Compound  System  Method  Remark  Harmonic vibrational frequency [1/cm]  Harmonic wavenumber with deuterium substituted for hydrogen [1/cm]
α-cristobalite SiO2(101) with 4.9 single silanols per nm²  band of the C-C stretch of CH bonded to two C and Hf (the lower in wavenumber of 2 such; one mode per cell) at the reacting site after the step O-H* + Hf(MeCp)2Me(OMe) → O-Hf(MeCp)Me(OMe)* + MeCpH, 1.6 nm² cell  r2SCAN+rVV10  such values missed their lab check in r2SCAN+rVV10; the product may have lower forms  1380  1361